Calculated properties

* α-cristobalite SiO2(101) with 4.9 single silanols per nm², surface O atom (bonded to H and Si, and to Al of the adsorbate; 0.1 Å below the adsorbate-free surface's top heavy atom) beside the adsorbed product of the step O-AlMe(OiPr)* + O3 → O-AlMe(OCMe2-OOOH)* (earlier: AlMe2(OiPr) monomer binds at O-H and loses Me as CH4), coverage 0.61 per nm²: HSE06 ΔSCF on r2SCAN+rVV10 geometries (remark: its lab check passed, but had no case like this; the product may have lower forms) O 1s binding energy (referenced to the vacuum level of the adsorbate-free surface, calibrated to one measured line) 539.90 eV, O 1s BE shift from the substrate signal 1.95 eV
* amorphous HfO₂ with 6.7 F atoms/nm², O atom (in ClMoO2; bonded to Mo, and to Hf of the surface; one of 2 alike) of reacted MoO2Cl2 (split into ClMoO2 (on Hf and O) and Cl (on Hf)), surface coverage 0.84 nm⁻²: r2SCAN ΔSCF on r2SCAN+rVV10 geometries (remark: its lab check passed, but had no case like this; one small patch, and a learned potential made the glass; the surface is metastable, as it has a lower form; other products may be lower) O 1s binding energy (referenced to the vacuum level of the adsorbate-free surface, calibrated to one measured line) 537.11 eV, O 1s BE shift from the substrate signal 1.48 eV, initial-state contribution to the substrate-referenced oxygen 1s binding-energy shift 1.65 eV, final-state contribution to the O 1s core-level shift relative to the substrate peak -0.17 eV
* hydroxylated α-Al2O3(0001), with 15.3 bridging OH per nm², O atom (in CH3O3S; bonded to S; accepting 2 H bonds from O; one of 2 alike) of the adsorbed product of the step OH* + MeSO3H → O3SMe* + H2O, coverage 0.73 per nm²: r2SCAN ΔSCF on r2SCAN+rVV10 geometries (remark: its lab check passed, but had no case like this; the product may have lower forms) O 1s binding energy (referenced to the vacuum level of the adsorbate-free surface, calibrated to one measured line) 536.26 eV, O 1s BE shift from the substrate signal 2.02 eV, initial-state contribution to the substrate-referenced oxygen 1s binding-energy shift 1.46 eV, final-state contribution to the O 1s core-level shift relative to the substrate peak 0.56 eV